{"formula": "Li2MgH4", "sg": "Pbam", "xc": "r²SCAN+rVV10", "net magnetization [μB/atom]": 0.00}
{"formula": "As₃Ni₄S₄Se", "sg": "No. 146", "xc": "r2SCAN", "density [g/cm^3]": 5.90, "ΔE vs. competing phases [meV/atom]": 29, "cohesive energy Ec [eV/atom]": 3.82, "density of states at the Fermi level [per eV per atom]": 0.31}
{"formula": "tetragonal ferrous chromite", "experiment": "FeCr2O4 (spinel, Fd-3m): saturation moment per atom 0.12 μB (4 K)", "xc": "r²SCAN+U", "net magnetization [μB/atom]": 0.29}
{"formula": "CdInAlTe₄ (cadmium indium aluminum telluride)", "sg": "No. 82", "xc": "r2SCAN", "net magnetization [μB/atom]": 0.00}